LDA gives Al6SbPAs4 (space group Cm, No. 8) a hole mass (harmonic mean over directions) of 0.234 m_e.
GGA-PBEsol gives the (101) surface of RhCoP (space group P4/nmm) (9.0 Å film) a computed band gap of 0.0 eV.
GGA-PBEsol gives FePt3Cu2 (space group Cmmm, No. 65) an energy of formation of -0.2 eV/atom.
LDA gives the (11-20) surface of CaCuAs (space group P-6m2) (10.2 Å film) a computed band gap of 0.0 eV.
r2SCAN+SOC gives TiNb2Mo (110) (space group Fm-3m, No. 225) (slab thickness = 9.1 Å) (remark: doubtful: it includes the strain energy of another functional's geometry) a surface energy of 2.2 J/m2.
LDA predicts that a 2D form of YClBr2 (space group C2/m, No. 12) (number of layers: 2) has an ionization energy of 7.8 eV.
r²SCAN gives a neutral Ba vacancy (site 2 of 3) in Ba5LaO6 (space group C2/m, No. 12) (supercell of 36 atoms) a density of states within about 0.4 eV of the Fermi level of 0.122 states/eV per atom.
HSE gives CaMgF4 (space group P4/mmm, No. 123) a density of 3.283 g/cm³, a mean distance to the nearest neighbour of 2.224 Å, a mean distance from Ca to its 8 nearest neighbours of 2.315 Å and a mean distance from Mg to its 8 nearest neighbours of 2.205 Å.